Simulation summary

Compound	Symmetry	Theory	Result
BaPtSi	P2_13, No. 198	DFT-r2SCAN	ε2^inter(3 eV) 12; ε2^inter(5 eV) 5.8
Nb2V3W	R-3m, No. 166	DFT-r2SCAN	ε2^inter(0.5 eV) 54; ε2^inter(0.75 eV) 47; ε2^inter(1 eV) 41; ε2^inter(1.25 eV) 41; ε2^inter(1.5 eV) 41; ε2^inter(2 eV) 37
Ti3MoAl	Cmcm, No. 63	DFT-r2SCAN	ε2^inter(3 eV) 20; ε2^inter(5 eV) 8.3
Ca2IrInN	P4/mmm	DFT-r2SCAN	ε2^inter(3 eV) 6.7; ε2^inter(5 eV) 4.1
Ag2Au5Zn	I4/mmm, No. 139	DFT-r2SCAN	ε2^inter(3 eV) 7.4; ε2^inter(5 eV) 4.3
ordered BaIn1.5Ga0.5	Cm, No. 8	DFT-r2SCAN	ε2^inter(3 eV) 15; ε2^inter(5 eV) 3.9
CaAg2	Imma	DFT-r2SCAN	ε2^inter(3 eV) 3.1; ε2^inter(5 eV) 3.9
Sr2Cu3AuSn4	P-4m2, No. 115	DFT-r2SCAN	ε2^inter(0.5 eV) 54; ε2^inter(0.75 eV) 35; ε2^inter(1 eV) 18; ε2^inter(1.25 eV) 23; ε2^inter(1.5 eV) 15; ε2^inter(2 eV) 8.5
LaNi4Ge2	I4/mcm, No. 140	DFT-r2SCAN	ε2^inter(3 eV) 14; ε2^inter(5 eV) 8.6
BaNbRhAs2	I-4m2, No. 119	DFT-r2SCAN	ε2^inter(3 eV) 12; ε2^inter(5 eV) 7.7
W2B3	Imm2, No. 44	DFT-r2SCAN	ε2^inter(3 eV) 14; ε2^inter(5 eV) 10
AcZnAl3	I4mm	DFT-r2SCAN	ε2^inter(3 eV) 23; ε2^inter(5 eV) 4.7
Y2HfRh3	P-3m1, No. 164	DFT-r2SCAN	ε2^inter(0.5 eV) 73; ε2^inter(0.75 eV) 34; ε2^inter(1 eV) 24; ε2^inter(1.25 eV) 18; ε2^inter(1.5 eV) 14; ε2^inter(2 eV) 11
TaPd5As	P4/mmm, No. 123	DFT-r2SCAN	ε2^inter(0.5 eV) 60; ε2^inter(0.75 eV) 37; ε2^inter(1 eV) 25; ε2^inter(1.25 eV) 25; ε2^inter(1.5 eV) 26; ε2^inter(2 eV) 33
Hf4ZnAlC2	P-6m2, No. 187	DFT-r2SCAN	ε2^inter(0.5 eV) 28; ε2^inter(0.75 eV) 28; ε2^inter(1 eV) 25; ε2^inter(1.25 eV) 27; ε2^inter(1.5 eV) 19; ε2^inter(2 eV) 11
La2Mg3Ni2Ga	Cm, No. 8	DFT-r2SCAN	ε2^inter(0.5 eV) 70; ε2^inter(0.75 eV) 45; ε2^inter(1 eV) 32; ε2^inter(1.25 eV) 23; ε2^inter(1.5 eV) 26; ε2^inter(2 eV) 26
La2CdSi2	P4/mbm, No. 127	DFT-r2SCAN	ε2^inter(3 eV) 14; ε2^inter(5 eV) 7.7
Ba3Ga2Sn4	C2/m, No. 12	DFT-r2SCAN	ε2^inter(3 eV) 18; ε2^inter(5 eV) 5.6
Cu6TiMoSe8	P-42m, No. 111	DFT-r2SCAN	ε2^inter(0.5 eV) 1.9; ε2^inter(0.75 eV) 3.0; ε2^inter(1 eV) 6.2; ε2^inter(1.25 eV) 8.5; ε2^inter(1.5 eV) 4.4; ε2^inter(2 eV) 4.0
SrAg4Sb2	R-3m	DFT-r2SCAN	ε2^inter(0.5 eV) 8.5; ε2^inter(0.75 eV) 2.5; ε2^inter(1 eV) 1.6; ε2^inter(1.25 eV) 4.7; ε2^inter(1.5 eV) 9.2; ε2^inter(2 eV) 23
Cu3Mn4ThO12	Im-3	r2SCAN+U	ε2^inter(3 eV) 3.4; ε2^inter(5 eV) 5.0
Cu4AuZn	P6/mmm, No. 191	DFT-r2SCAN	ε2^inter(3 eV) 7.6; ε2^inter(5 eV) 5.3
L10 CrPt	P4/mmm, No. 123	DFT-r2SCAN	ε2^inter(3 eV) 21; ε2^inter(5 eV) 7.3
GdAu2Zn3	P6/mmm	DFT-r2SCAN	ε2^inter(0.5 eV) 90; ε2^inter(0.75 eV) 64; ε2^inter(1 eV) 33; ε2^inter(1.25 eV) 21; ε2^inter(1.5 eV) 17; ε2^inter(2 eV) 12
TlAgBiBr6	P-31c, No. 163	r2SCAN+rVV10	ε2^inter(0.5 eV) 6.0; ε2^inter(0.75 eV) 8.3; ε2^inter(1 eV) 1.7; ε2^inter(1.25 eV) 1.6; ε2^inter(1.5 eV) 1.3; ε2^inter(2 eV) 1.0
La2RhIr3Si4	P-4m2, No. 115	DFT-r2SCAN	ε2^inter(3 eV) 12; ε2^inter(5 eV) 8.4
La2ScZrO	P4/mmm	DFT-r2SCAN	ε2^inter(3 eV) 9.8; ε2^inter(5 eV) 5.0
Ba5InGa5	P-6m2, No. 187	DFT-r2SCAN	ε2^inter(3 eV) 15; ε2^inter(5 eV) 4.7
CaY3Co	Pm-3m, No. 221	DFT-r2SCAN	ε2^inter(3 eV) 11; ε2^inter(5 eV) 3.1
TiPd2Ag	P4/mmm, No. 123	DFT-r2SCAN	ε2^inter(0.5 eV) 32; ε2^inter(0.75 eV) 24; ε2^inter(1 eV) 20; ε2^inter(1.25 eV) 23; ε2^inter(1.5 eV) 24; ε2^inter(2 eV) 28
YPS	P4/nmm, No. 129	DFT-r2SCAN	ε2^inter(3 eV) 3.9; ε2^inter(5 eV) 10
Sr2Zn2Si3	Cmcm, No. 63	DFT-r2SCAN	ε2^inter(3 eV) 20; ε2^inter(5 eV) 6.6